crystal	symmetry	case	functional	result
NiBi	Cmcm	(001) surface, ending in NiBi over NiBi	DFT (r2SCAN)	perpendicular relaxation of the outermost nickel atoms away from the slab's central plane -0.29 Å; perpendicular relaxation of the outermost bismuth atoms away from the slab's central plane 0.04 Å
B1 Co3 Fe1 Y1	P6/mmm, No. 191	(10-11)-oriented surface, top layer half a layer of Y, then Fe	DFT (r2SCAN)	perpendicular relaxation of the outermost yttrium atoms away from the slab's central plane -0.05 Å
K2PbNi(NO2)6	Fm-3	(110) surface, ending in O over 2 O, 2 N, O and 2 O	r2SCAN+U	perpendicular relaxation of the outermost oxygen atoms away from the slab's central plane -0.05 Å
Nb3 Pb1 S6	P6_3/mcm, No. 193	(0001)-oriented surface, top layer half a layer of Pb, then 3 S	DFT (r2SCAN)	perpendicular relaxation of the outermost lead atoms away from the slab's central plane -0.42 Å